Simulation summary

Task: estimate the r2SCAN+rVV10 result for trigonal Gd₂BiI₂ (P3̄m1, trigonal).
Answer: energy per unit area required to peel a layer from the bulk 13.7 meV Å⁻² and exfoliation energy per unit area without the van der Waals term 2.05 meV Å⁻²